Computed values

CuNdSb2 (space group P4/nmm, #129)
functional: DFT (r2SCAN)
bulk modulus: 74 GPa

Hf4PdCuP2 (space group Pm)
functional: DFT (r2SCAN)
states at Fermi level with spin-orbit coupling: 0.50 per eV per atom

Zn16AgSc2 (space group R3m, #160)
functional: DFT (r2SCAN)
bulk modulus: 99 GPa

GaPdLiF6 (space group P-31c, #163)
functional: DFT (r2SCAN)
electron density of states mass: 27 m_e
effective density of conduction states at 300 K: 3.5e+21 per cm³
distance to the next conduction band of its spin: 0.02 eV
hole mass: 42 m_e
hole density of states mass: 36 m_e
effective density of valence states at 300 K: 5.4e+21 per cm³